crystal, system, theory, remark, activation barrier from the adsorbed reactant [eV]
decomposition of TiCl3* to TiCl2* + Cl* over silicon-terminated C54 TiSi2(111) with additional preadsorbed silicon (13.2 atoms/nm²), in-plane cell area 1.36 nm², RPBE//rev-vdW-DF2, the search may have missed a lower arrangement of the layer, 1.19
elementary step CCHCHCHC(C)O* + * → CCHCHCC(C)O* + H* on Ir(211), -, optB88-vdW//rev-vdW-DF2, the same calculation in rev-vdW-DF2 missed its lab check, 0.87
CH3CH2CH2CH3* ⟶ CH3CH2CH2CH2* + H* dissociation on the mixed Ru/Si-terminated (110) facet of RuSi (CsCl type), -, RPBE//rev-vdW-DF2, "the reactant is unbound in this method, so this means little", 1.28
surface decomposition of SiI2* to SiI* + I* on the Si termination of tetragonal-phase MoSi2(112), -, RPBE//rev-vdW-DF2, a pose with a barely broken bond is lower, 0.06